Calculated properties

With r2SCAN+U, we obtain for Mn3TiO8 (P63mc) a depth of the other spin channel's band edge below the valence band maximum of 0.35 eV and a spin splitting between the conduction band edges of 0.36 eV.